{"compound": "β-Si3N4(0001) with 6.0 NH2 and 6.0 NH per nm²", "system": "C atom (in C12H29N3Ta; bonded to 2 H, N and C; one of 4 alike) of the adsorbed product of the step N-H* + Ta(NtBu)(NEt2)3 → N-Ta(NtBu)(NEt2)2* + HNEt2, coverage 0.67 per nm²", "method": "PBEsol ΔSCF on r2SCAN+rVV10 geometries", "remark": "its lab check passed, but had no case like this; the product may have lower forms", "EB(C 1s) (adsorbate-free surface E_vac = 0, calibrated to one experimental line) [eV]": 289.99}